Calculated properties

RPBE on r²SCAN geometries predicts that Ca impurity in tungsten in Pm-3n (remark: the same calculation in r2SCAN missed its lab check on differences between solutes) has an equilibrium activation energy for diffusion by the vacancy mechanism, relative to its most stable site of 5.47 eV.
optB86b-vdW on r²SCAN geometries gives Ga impurity in osmium in P6_3/mmc (remark: the same calculation in r2SCAN missed its lab check on differences between solutes) an equilibrium activation energy for diffusion by the vacancy mechanism, relative to its most stable site of 5.73 eV.
optB86b-vdW on r²SCAN geometries predicts that Co impurity in silver in Fm-3m (remark: the same calculation in r2SCAN missed its lab check on differences between solutes) has an equilibrium activation energy for diffusion by the vacancy mechanism, relative to its most stable site of 1.69 eV.